DFT results

| formula | system | functional | remark | result |
|---|---|---|---|---|
| amorphous mixed oxide of indium, gallium and zinc in the atomic proportions 1:4:1 | Ga atom (bonded to 4 O; 3.64 Å from the defect) at an O vacancy (charge 0; the missing O was bonded to 1 In, 1 Ga and 2 Zn; nearest metals Zn at 1.7 Å, In at 1.7 Å, Zn at 1.8 Å, Ga at 2.4 Å and Ga at 3.6 Å) | DFT-r2SCAN | not checked against measurements; a learned potential made the glass; with the core hole its sign may differ | Ga 1s BE shift (initial state only) vs. mean Ga BE of the defect-free film -0.08 eV; initial-state Ga 1s core-level shift (CLS) from the same atom's binding energy in the pristine structure -0.05 eV |
| TiN(111) slab capped by a complete layer of NH in place of the next N plane | C atom (in C2H5Zn; bonded to 3 H and C) of the adsorbed product of the step N-H* + ZnEt2 → N-ZnEt* + C2H6, at a coverage of 1.08/nm² | RPBE ΔSCF on r2SCAN+rVV10 geometries | not checked against measurements; an idealized termination; the product may have lower forms; the hole is probably overscreened in this small cell | C 1s core-level shift vs. C bonded to 3 H and C in gaseous DEZ (adsorbate-free surface work function added) -2.22 eV |
| H-capped 4H-SiC(000-1) with 1.0 H per nm² swapped for Cl (one H on every top C before exchange) | reaction H(surface) + HCl(g) → Cl(surface) + H2(g), surface unit cell of 0.98 nm² | RPBE//r2SCAN+rVV10 | r2SCAN+rVV10 missed its lab check on metals; on the hexagonally stacked one of this polytype's two terraces | mean reaction energy between zero coverage and this coverage 0.95 eV |
| a-InGaZnO4 (cooling rate 3 K/ps) | O atom (of those within 4 Å) whose 1s level changes most at an O vacancy (charge 0) | r2SCAN with a full core hole | such values missed their lab check; a learned potential made the glass; some sites may ionize in a larger cell; some sites include a lasting rearrangement of the glass | mean O K-edge absorption onset over the 6 sites bonded to 1 In, 1 Ga and 1 Zn (cross-section threshold 0.25 Mb, 1 eV broadening, calibrated to the measured ZnO peak) 531.64 eV; centroid of the O K-edge X-ray absorption spectrum between 528 and 548 eV, broadened by 1 eV, aligned to the experimental peak of ZnO and averaged over 31 sites 538.54 eV; O K-edge XANES centroid energy (min. of 31 sites, range 528–548 eV, broadening 1 eV, calibrated to the expt. ZnO peak) 537.95 eV; highest O K-edge XAS centroid among 31 sites (528–548 eV window, 1 eV broadening, aligned to the experimental peak of ZnO) 539.08 eV; 1-standard-deviation spread in the center of gravity of the O K-edge absorption spectrum over 31 sites 0.28 eV |